First-principles data

LAK predicts that BiBr2Pb4Sb (P-1) (remark: doubtful: it includes the strain energy of another functional's geometry) has a ΔEf of -0.46 eV atom⁻¹.

r2SCAN meta-GGA gives La2CuO4 (Cmce) (-3% biaxial strain in the (001) plane) a DOS near EF (about ±0.4 eV) of 0.153 states/eV per atom, an energy relative to the unstrained structure of 18.88 meV/atom and an average in-plane stress (tensile positive) of -7.354 GPa.

HSE12+SOC gives CaAuCd3 (I4mm) a theoretical E_gap of 0.00 eV.

r2SCAN meta-GGA predicts that BaAlCuTe2Se (Cmc21) (on the lattice of BaScCuTe2Se) has an average nearest-neighbor distance ⟨dNN⟩ of 2.692 Å and an average distance from the Al site to its 6 nearest neighbors of 2.844 Å.

DFT (PBEsol) predicts that Co2Pt (Cm) has a cell volume per atom of 12.3 Å³/atom.

SevenNet-l3i5 (machine-learned potential) gives Al4CuGdGe2 (R-3m) a lowest q = 0 optical phonon frequency ν_opt (minus sign if imaginary) of 51.54 cm⁻¹.

DFT (PBEsol) predicts that B2BaNa2O6Sr (Cm) (+1% equibiaxial strain in (100)) has an energy relative to the unstrained structure of 0.888 meV/atom and an average in-plane stress (tensile positive) of 1.346 GPa.

DFT-LDA predicts that Ge2In4La3 (C2/m) has a DOS near EF (about ±0.2 eV) of 0.364 states/eV per atom.

DFT (PBEsol) gives SrPb5Se6 (C2/m) an average electron effective mass of 0.17 mₑ.

HSE06 hybrid DFT gives Bi4CsK2RbSr4 (I4mm) a theoretical E_gap of 1.12 eV.

PET-OMat-S (machine-learned potential) predicts that AlTa2V3 (P4/mmm) (remark: without LO-TO splitting) has a highest-frequency Γ mode without LO–TO splitting of 316 cm⁻¹.

DFT (PBEsol) gives Ge5Si10C (P3m1) (+1% biaxial strain in the (0001) plane) a cell volume per atom of 20.1 Å³/atom.

DFT-LDA predicts that In4PAsSb2 (Amm2) (at 1 GPa) has a cell volume per atom of 29.6 Å³/atom.

vdW-DF-cx predicts that BC2Sc2W2 (P1) has a theoretical E_gap of 0.00 eV.

PET-OMat-S (machine-learned potential) predicts that Bi4S4Si (Cc) has a lowest q = 0 optical phonon frequency ν_opt (minus sign if imaginary) of -27.32 cm⁻¹.

r2SCAN meta-GGA gives BaLaSr4 (Amm2) a DOS near EF (about ±0.2 eV) of 1.574 states/eV per atom.

MACE-MPA-0 (machine-learned potential) gives Co3Ni3Pt2 (R-3m) a ΔEf of 0.06 eV atom⁻¹.

rMS-RPBEl gives Co2PtNi (Pmma) (remark: doubtful: it includes the strain energy of another functional's geometry) a ΔEf of -0.08 eV atom⁻¹.

Stillinger-Weber (force field) gives S2SeTe3Zn6 (P3m1) an elastic stiffness constant C44 of 27.62 GPa, an isotropic Poisson ratio (VRH) of 0.326, a polycrystalline longitudinal elastic wave velocity vl of 5.134 km/s, an isotropic aggregate VS of 2.607 km/s and a Debye characteristic temperature from elastic data of 298.6 K.

PET-OMat-S+D3(BJ) (machine-learned potential) gives CaI4V (P2/m) a compression modulus of 17 GPa.

PET-OMat-S (machine-learned potential) predicts that OsSeTe (P2/m) has a cell volume per atom of 21.5 Å³/atom.

PET-OMAD-S (machine-learned potential) gives Cl6LiNaPb2 (R3) (R3 configuration, 38% heteroatomic pairs) an energy difference ΔE with respect to the R3 arrangement having 100% dissimilar-atom pairs of 15.30 meV/atom.

TASK gives C4H11NO2Se (Pmn21) an average electron effective mass of 1.24 mₑ.

optB88-vdW predicts that La2IrRu2Ni (C2/m) has a cell volume per atom of 18.5 Å³/atom.

DFT-LDA predicts that α-Li3N (-1% equibiaxial strain in (0001)) has a theoretical E_gap of 1.16 eV. As measured, unstrained Li3N (P6/mmm) has a band gap of 2.2 eV (300 K).

HSE06 hybrid DFT predicts that NaSSeY (R3m) has an absorption edge at α = 10 μm⁻¹ of 3.948 eV, a reflectance R at λ = 589 nm of 16.36 %, a real part of the complex refractive index at 589 nm of 2.359, an optical extinction coefficient at a wavelength of 589 nm of 0.000, a real part of the complex refractive index at 193 nm of 2.595 and an optical extinction coefficient at a wavelength of 193 nm of 1.149.

DFT (PBEsol) gives La4CoAg2 (C2/m) (at 8 GPa) a cell parameter a of 11.06 Å, a unit-cell parameter b of 4.920 Å, a unit-cell parameter c of 6.216 Å, a density ρ of 8.773 g/cm^3, an average nearest-neighbor distance ⟨dNN⟩ of 2.628 Å and a smallest first-neighbour distance of cobalt of 2.521 Å.

HSE06 hybrid DFT gives H6RhY (R-3m) (-2% uniaxial strain parallel to [0001]) a cell parameter a of 4.429 Å, a unit-cell parameter c of 11.35 Å, a density ρ of 5.114 g/cm^3, an average nearest-neighbor distance ⟨dNN⟩ of 1.727 Å, a smallest first-neighbour distance of hydrogen of 1.626 Å and a longest H–neighbour distance in the first coordination sphere of 1.626 Å.

r2SCAN meta-GGA predicts that AgCsS3 (C2/c) has a ΔEf of -0.56 eV atom⁻¹.

DFT (PBEsol) predicts that B2Ce2PdRh5 (I4/mmm) has a ΔEf of -0.70 eV atom⁻¹.

DFT (PBEsol) gives La2MoN6W (R3) (cell parameters taken from Lu2MoWN6) an orientationally averaged effective hole mass (harmonic average) of 1.553 mₑ and a median energy of optical transitions of 3.110 eV.

optB88-vdW gives MoP2 (C2/m) (remark: doubtful: it includes the strain energy of another functional's geometry) a ΔEf of -0.47 eV atom⁻¹.